Calculated properties

oxygen interstitial in low-density a-InGaZnO4 with a density of 5.24 g cm⁻³, at a site where it rests at charge 0 as a peroxide ion, with O bonded to Zn at 1.96 Å, Zn at 2.10 Å, In at 2.23 Å, and O bonded to Zn at 2.01 Å, In at 2.32 Å by r2SCAN (remark: a learned potential made the glass; not checked against measurements, and a related check on crystals missed; a single hole may be bound too weakly; one site in one model) -> U_eff -0.38 eV
N_O in a-Ga2O3, O site originally coordinated by three Ga atoms at 1.84, 1.84 and 1.91 Å by HISS (remark: a learned potential made the glass; not checked against measurements, and a related check on crystals missed; a single hole may be bound too weakly; one site in one model; may include the glass's own relaxation) -> U_eff 1.11 eV
an O vacancy near the interface of orthorhombic Hf0.5Zr0.5O2(100) on amorphous SiO2, 3.0 Å into the orthorhombic Hf0.5Zr0.5O2 from interface 1, at a site bonded to 2 Hf + 2 Zr by HSE06 (remark: one site in one model; a nearby site is lower; a lower state of another sort isn't counted; this method missed its lab check) -> defect effective U parameter centered on charge state +1 0.08 eV
an O vacancy near the interface of amorphous SiO2 on amorphous InGaZnO4, 4.2 Å into the amorphous InGaZnO4 from interface 1, at a site bonded to 1 Ga + 2 In by HISS (remark: one site in one model; a nearby site is lower; a lower state of another sort isn't counted; not converged with the cell's size; a lower structure may be missing; the same calculation in HSE06 missed its lab check) -> defect effective U parameter centered on charge state +1 -0.53 eV
self-trapped holes (a peroxide at charge +2) in amorphous In2O3, on atoms within a few Å of an O site at the top of the valence band, originally bonded to In at 2.05 Å, In at 2.07 Å, In at 2.08 Å by HSE06 (remark: a learned potential made the glass; not checked against measurements, and a related check on crystals missed; a single hole may be bound too weakly; one site in one model; includes a lasting rearrangement of the glass) -> U_eff -0.54 eV
O vacancy near the amorphous-Al2O3/bixbyite-In2O3(001) interface, 2.4 Å into the bixbyite In2O3 from interface 1, at a site bonded to 4 In by HSE06 (remark: one site in one model; this method missed its lab check) -> defect effective U parameter centered on charge state +1 -0.18 eV
self-trapped holes (a peroxide at charge +2) in amorphous In-Ga-Zn oxide (In:Ga:Zn = 1:2:1), on atoms within a few Å of an O site at the top of the valence band, originally bonded to Ga at 1.88 Å, Zn at 1.95 Å, Zn at 2.00 Å, Zn at 2.08 Å by DD-PBE0 (remark: a learned potential made the glass; not checked against measurements, and a related check on crystals missed; a single hole may be bound too weakly; one site in one model; includes a lasting rearrangement of the glass; a lower form of another sort isn't counted) -> U_eff -1.74 eV
an In dangling bond (backed by two P and one O) near the interface of Al2O3 on In-terminated InP(001), 0.4 Å into the InP from interface 1, the upper cation-terminated (001) face of InP against Al2O3 by HISS (remark: one site in one model; includes a wider rearrangement of the stack; the same calculation in HSE06 failed its lab check on Si and SiC) -> defect effective U parameter centered on charge state 0 0.23 eV
vacant O site near the boundary between non-crystalline ZrO2 and non-crystalline Al2O3, d = 0.9 Å from interface 1 into a-Al2O3, first shell 2 Al / 1 Zr by r2SCAN (remark: one site in one model; includes a wider rearrangement of the stack; not converged with the cell's size; a lower structure may be missing; the same calculation in HSE06 missed its lab check) -> defect effective U parameter centered on charge state +1 -0.54 eV
interstitial H near the interface of pseudomorphic Si0.5Ge0.5 on Si(001), 6.8 Å into the Si from interface 1, bonded to 2 Si at charge +1, bonded to 1 Si at charge -1 by TASK (remark: one site in one model; the same calculation in HSE06 missed its lab check) -> defect effective U parameter centered on charge state 0 -0.16 eV
N on O's site in amorphous In-Zn oxide (In:Zn = 1:2), at an O site originally bonded to Zn at 2.00 Å, In at 2.08 Å, Zn at 2.09 Å, In at 2.09 Å by HSE06 (remark: a learned potential made the glass; not checked against measurements, and a related check on crystals missed; a single hole may be bound too weakly; one site in one model; may include the glass's own relaxation; includes a lasting rearrangement of the glass) -> U_eff -0.55 eV
O_i defect in amorphous In-Ga-Zn oxide, cation ratio In:Ga:Zn = 4:1:1, at a site where it rests at charge 0 as a peroxide ion, with O bonded to Ga at 1.94 Å, Zn at 2.11 Å, In at 2.47 Å, and O bonded to In at 2.25 Å, In at 2.29 Å by r2SCAN (remark: a learned potential made the glass; not checked against measurements, and a related check on crystals missed; a single hole may be bound too weakly; one site in one model) -> U_eff 0.26 eV
interstitial C near the interface of SiO2 on 4H-SiC(11-20), 2.2 Å into the amorphous SiO2 from interface 1, bonded to 1 O + 1 Si at charge +2, bonded to 1 O + 2 Si at charge -2 by HSE06 (remark: one site in one model; includes a wider rearrangement of the stack; the defect moves or rebonds away from this site; this method missed its lab check) -> defect effective U parameter centered on charge state +1 0.58 eV
peroxide state of self-trapped holes (charge +2) in amorphous In-Zn oxide with cation ratio In:Zn = 5:1, on atoms within a few Å of an O site at the VBM, initially bonded to Zn (1.90 Å), In (2.09 Å) and In (2.22 Å) by DD-PBE0 (remark: a learned potential made the glass; not checked against measurements, and a related check on crystals missed; a single hole may be bound too weakly; one site in one model) -> U_eff -0.92 eV
an interstitial O2 molecule in amorphous In-Ga-Zn oxide (In:Ga:Zn = 3:1:2), at a site beside a void where it rests at charge 0 as a triplet O2 molecule, with O bonded to In at 2.59 Å, and O bonded to no metal by r2SCAN (remark: a learned potential made the glass; not checked against measurements, and a related check on crystals missed; one site in one model) -> U_eff 0.14 eV
nitrogen incorporated in place of oxygen in an amorphous oxide of In, Ga and Zn in the atomic ratio 1:4:1, where the host O had bonds of 1.82 Å to Ga, 1.96 Å to Zn and 2.08 Å to In by DD-PBE0 (remark: a learned potential made the glass; not checked against measurements, and a related check on crystals missed; a single hole may be bound too weakly; one site in one model) -> U_eff 0.99 eV
extra O atom at an interstitial site near the amorphous HfO2/amorphous In3GaZn2O8 interface, 2.8 Å deep in the a-HfO2 layer measured from interface 1, with bonds to 3 Hf and 1 O when charged +2, and to 3 Hf when charged -2 by TASK (remark: one site in one model; includes a wider rearrangement of the stack; the defect moves or rebonds away from this site; the same calculation in HSE06 missed its lab check) -> defect effective U parameter centered on charge state -1 -0.35 eV
nitrogen incorporated in place of oxygen in an amorphous oxide of In, Ga and Zn in the atomic ratio 1:3:2, O site, originally CN = 3 with r(O–Ga) = 1.82, 1.88 Å and r(O–Zn) = 1.94 Å by HSE06 (remark: a learned potential made the glass; not checked against measurements, and a related check on crystals missed; a single hole may be bound too weakly; one site in one model) -> U_eff 0.24 eV
interstitial O in non-crystalline Ga-Zn oxide of metal ratio Ga:Zn = 5:1, site optimized at q = 0 to a peroxide unit, with Ga neighbors 1.94 and 2.03 Å from one O and 1.91 and 2.08 Å from the other by HSE06 (relaxed in HSE06) (remark: a learned potential made the glass; not checked against measurements, and a related check on crystals missed; one site in one model; a lower form of another sort isn't counted) -> U_eff -0.94 eV
peroxide defect formed by hole self-trapping (charge state +2) in amorphous In-Ga-Zn-O (In:Ga:Zn = 4:2:3), mean value for sites at the upper edge of the valence band by HSE06 (relaxed in HSE06) (remark: a learned potential made the glass; not checked against measurements, and a related check on crystals missed) -> U_eff -0.46 eV
an interstitial O2 molecule in amorphous In-Ga-Zn oxide (In:Ga:Zn = 10:1:1), at a site beside a void where it rests at charge 0 as a triplet O2 molecule, with O bonded to In at 2.61 Å, and O bonded to Zn at 2.40 Å by HSE06 (remark: a learned potential made the glass; not checked against measurements, and a related check on crystals missed; one site in one model) -> U_eff 0.14 eV
extra H atom at an interstitial site near the amorphous Al2O3/amorphous InGaZnO4 interface, 0.5 Å inside a-InGaZnO4 from interface 1, coordinated by 1 O (q = +1) or by 1 Ga and 1 Zn (q = -1) by TASK (remark: one site in one model; the same calculation in HSE06 missed its lab check) -> defect effective U parameter centered on charge state 0 -4.67 eV
nitrogen vacancy near the interface of (0001)-oriented GaN with Al2O3, GaN side of interface 2, the N-face (000-1) of GaN facing Al2O3, 0.9 Å in, 1 Al and 3 Ga neighbours by r2SCAN (remark: one site in one model; the same calculation in HSE06 missed its lab check) -> defect effective U parameter centered on charge state +1 2.55 eV, defect effective U parameter centered on charge state 0 0.47 eV
interstitial H near the interface of SiO2 on the polar faces of GaN, 5.0 Å from interface 1 on the GaN side, Ga-polar GaN(0001)/SiO2, bound to 1 N in the +1 charge state and 3 Ga in the -1 state by HSE06 (remark: one site in one model; this method missed its lab check) -> defect effective U parameter centered on charge state 0 -1.89 eV
O_i defect in amorphous In-Ga-Zn oxide, cation ratio In:Ga:Zn = 3:2:1, at a site where it rests at charge 0 as a peroxide ion, with O bonded to Ga at 1.93 Å, In at 2.28 Å, and O bonded to In at 2.25 Å by HSE06 (remark: a learned potential made the glass; not checked against measurements, and a related check on crystals missed; a single hole may be bound too weakly; one site in one model; includes a lasting rearrangement of the glass; a lower form of another sort isn't counted) -> U_eff -1.91 eV
extra H atom at an interstitial site near the amorphous HfO2/amorphous InGa3Zn2O8 interface, 0.2 Å inside a-InGa3Zn2O8 from interface 1, coordinated by 1 O (q = +1) or by 1 Hf and 1 Zn (q = -1) by TASK (remark: one site in one model; the same calculation in HSE06 missed its lab check) -> defect effective U parameter centered on charge state 0 -3.77 eV
an N vacancy near the interface of Si2N2O on Si(001), 0.4 Å into the Si from interface 2, at a site bonded to 3 Si by HSE06 (remark: one site in one model; the carrier is trapped on other atoms nearby; this method missed its lab check) -> defect effective U parameter centered on charge state +2 0.21 eV, defect effective U parameter centered on charge state +1 1.79 eV
a Ge dangling bond (backed by two Si and one Ge) near the interface of SiO2 on relaxed Si0.5Ge0.5(001), 1.4 Å into the Si0.5Ge0.5 from interface 1 by HISS (remark: one site in one model; the same calculation in HSE06 failed its lab check on Si and SiC) -> defect effective U parameter centered on charge state 0 0.76 eV
interstitial H near the interface of SiO2 on Si(001) (model 2), 5.3 Å into the amorphous SiO2 from interface 1, bonded to 1 O at charge +1, bonded to 1 Si at charge -1 by HISS (remark: one site in one model; its depth differs with its charge; the same calculation in HSE06 missed its lab check) -> defect effective U parameter centered on charge state 0 -0.81 eV
self-trapped holes (a peroxide at charge +2) in amorphous In-Ga oxide (In:Ga = 1:1), on atoms within a few Å of an O site at the top of the valence band, originally bonded to Ga at 1.85 Å, In at 2.02 Å, In at 2.22 Å by HISS (remark: a learned potential made the glass; not checked against measurements, and a related check on crystals missed; a single hole may be bound too weakly; one site in one model) -> U_eff -1.60 eV
N on O's site in amorphous In-Ga-Zn oxide (In:Ga:Zn = 2:1:2), at an O site originally bonded to Zn at 2.01 Å, In at 2.08 Å, In at 2.19 Å, In at 2.24 Å by DD-PBE0 (remark: a learned potential made the glass; not checked against measurements, and a related check on crystals missed; a single hole may be bound too weakly; one site in one model) -> U_eff -0.79 eV
O_i defect in amorphous In-Ga-Zn oxide, cation ratio In:Ga:Zn = 2:3:1, at a site where it rests at charge 0 as a peroxide ion, with O bonded to Ga at 1.94 Å, In at 2.25 Å, Ga at 2.29 Å, and O bonded to In at 2.21 Å, In at 2.35 Å by HISS (remark: a learned potential made the glass; not checked against measurements, and a related check on crystals missed; a single hole may be bound too weakly; one site in one model; a lower form of another sort isn't counted) -> U_eff -1.19 eV